## α-cristobalite SiO2(101) with 4.9 single silanols per nm², reaction Y-O-H* + InMe3 → Y-O-InMe2* + CH4 (next cycle's ligand exchange; following O-H* + YCp3 → O-Y(C5H5)2* + CpH and then O-Y(C5H5)2* + H2O → O-Y(C5H5)(OH)* + CpH and then O-Y(C5H5)(OH)* + H2O → O-Y(OH)2* + CpH; the grafted Y is bonded to three O and one OH of the surface), 1.63 nm² cell
r2SCAN+rVV10 results
remark: a surface group had already gained or lost an atom, unlike in the equation; the reference surface relaxed to a lower form; the starting fragment isn't quite the equation's
final-state In–O bond length (new bond): 2.06 Å